Simulation summary

DFT (r2SCAN) predicts that tetragonal ScPd4Au4 (I4/mmm) has a mean interband ε2 from 800 to 2500 nm of 30.
DFT (r2SCAN) gives tetragonal ZrV2Ru3 (P4/mmm) a mean interband ε2 from 800 to 2500 nm of 46.
DFT (r2SCAN) predicts that monoclinic Pd8Ga2Te (C2/m) has a mean interband ε2 from 800 to 2500 nm of 33.
DFT (r2SCAN) predicts that monoclinic Ba3RhCu (P21/m) has a mean interband ε2 from 800 to 2500 nm of 23.